According to RPBE//rev-vdW-DF2, Ru(CO)5 adsorbed on Al-terminated RuAl(100) precovered with 6.2 CH3 per nm² (1.61 nm² cell) (remark: the same calculation in rev-vdW-DF2 missed its lab check on clean surfaces) has an E_ads (negative if bound) of 1.92 eV and an E_ads − E_ads(clean surface), positive if weaker of 2.33 eV.
At the r²SCAN with HSE06 band edges level, interstitial P in MgZn3Se4 (space group P-43m) (an ordered alloy, with the pure elements as reservoirs) (remark: a lower state may be missing; not checked against measurements) shows a defect formation energy at mid-gap of 2.96 eV and a defect charge state q (E_F at midgap) of 1 e.
At the CCSD(T)//ωB97X-D3(BJ) level, the gas-phase ion-pair formation e⁻ + NbF2Cl3 → NbFCl3⁺ + F⁻ + e⁻ (remark: not checked against measurements; some of this molecule's thresholds have a large triples correction) shows a thermochemical threshold E_th(0 K) of 9.30 eV.
According to PBEsol, the band of the bend of CH bonded to two C and Hf (mixed with the C-C stretch of CH bonded to two C and Hf; the 4th highest in wavenumber of 6 such; 2 modes per cell) at the reacting site before the step O-Hf(C5H5)(NMe2)(OH)* + H2O → O-Hf(C5H5)(OH)2* + HNMe2 (earlier: HfCp(NMe2)3 binds at O-H and loses NMe2 as HNMe2, then H2O replaces the grafted group's NMe2 with OH, releasing HNMe2) on OH-terminated α-cristobalite SiO2(101) with 4.9 single Si-OH groups per nm² (lateral cell size 1.6 nm²) (remark: not checked against measurements) has an I_IR per cell (E ⊥ surface) of 8.7 km/mol.
At the HSE06 on r²SCAN geometries level, an O atom (bonded to 3 Ga and 1 Zn; to 3 Ga without the defect; 3.45 Å from the defect) at interstitial H (charge +1; as a hydroxyl; nearest metals Ga at 2.5 Å, Ga at 2.6 Å, Ga at 2.6 Å, Ga at 2.7 Å and Ga at 3.3 Å) in amorphous Ga-Zn-O with Ga:Zn = 5:1 (remark: such values missed their lab check; a learned potential made the glass; includes a lasting rearrangement of the glass) shows a ¹⁷O quadrupolar coupling constant C_Q of 4.26 MHz.
At the LDA level, orthorhombic (oIII, Pca2_1) ZrO2 with 3.12% of its oxygen sites left vacant without charge compensation ((001) film at -2% biaxial strain (Zr32O62 cell), homogeneous reversal with exchange of polar and spacer layer roles) (remark: not checked against measurements; an electronic state is unsure) shows an energy of the polarization-reversed state with respect to the starting state, for a fixed dopant arrangement of 6.6 meV per formula unit and a half of the polarisation reversal 2P_s along the c-axis of 63.0 μC/cm².
According to r²SCAN, interstitial palladium in ordered Ga0.25Al0.75P (space group #215) (ordered phase of the alloy) (remark: this charge state isn't settled) has a Bader charge of the Pd atom in charge state +2 of -0.16 e.
At the LAK on r²SCAN geometries level, an O atom (bonded to 3 In; to 4 In without the defect; 3.60 Å from the defect) at interstitial H (charge -1; as a hydroxyl; nearest metals In at 2.6 Å, In at 2.7 Å, In at 2.7 Å, In at 2.8 Å and In at 2.9 Å) in amorphous In2O3 (a-In2O3) (remark: such values missed their lab check; a learned potential made the glass; it may ionize in a larger cell; metals trap two of the electrons, and in HSE06 such forms are almost never as stable as charge +1; includes a lasting rearrangement of the glass) shows a ¹⁷O quadrupolar coupling constant C_Q of -4.56 MHz.
At the transition-state theory on HSE06-D3(BJ)//r²SCAN+rVV10 level, the etch step H2O2(g) → H2O (near the surface, with no covalent bond to it) + O (on the site's neighbour Si and a further Si), with the surface's Si-Si parted (the first reaction of H2O2 near the Si-Si back bond of (*Si)2(*SiH)SiH; biaxially strained by -2%) on Si(100)-(2×1), with one H on each dimer atom (1.14 nm² cell) (remark: r2SCAN+rVV10 missed its lab check on barriers; another bond may react more easily) shows a log10 of the reaction rate per free site in s⁻¹ from the gas phase at 1 Torr and 25 °C of -13.8, a log10 of the reaction rate per free site in s⁻¹ from the gas phase at 1 Torr and 250 °C of -6.7, a log10 of the reaction rate per free site in s⁻¹ from the gas phase at 1 Torr and 600 °C of -2.7, a log₁₀ of the surface reaction rate constant k (s⁻¹) from the adsorbed state at 25 °C of -7.1 and a log₁₀ of the surface reaction rate constant k (s⁻¹) from the adsorbed state at 250 °C of 1.3.
At the RPBE-D3//r²SCAN+rVV10 level, MoO2Cl2 adsorbate on a clean NiO(100) substrate (molecular adsorbate, areal density 0.73 nm⁻²) (remark: not checked against measurements; no Hubbard U) shows an adsorption energy E_ads (negative = exothermic) of -1.77 eV.
According to HSE06 (partly with r²SCAN force constants) + T-matrix and Boltzmann transport, chlorine at the oxygen position in α-Ga2O3 (space group #167) (defects of charge +1 at 1×10²⁰ cm⁻³, no scattering by free electrons or holes, mean over crystal directions) (remark: the same calculation in r2SCAN missed its lab check on dopants that give free carriers; the defect's scattering is probably a little low) has a κ_lat(200 K) of 21.2 W/m-K, a κ_lat(400 K) of 9.86 W/m-K and a κ_lat(600 K) of 6.62 W/m-K.
At the RPBE//rev-vdW-DF2 level, dissociation of adsorbed H2 into 2 adsorbed H on Rh(211) precovered with 2.2 MeCp per nm² (simulation cell of 1.78 nm² in the surface plane) (remark: not checked against measurements; an adsorbed state may be short-lived; it may split as it lands) shows a ΔE_rxn (species adsorbed separately) of -0.52 eV.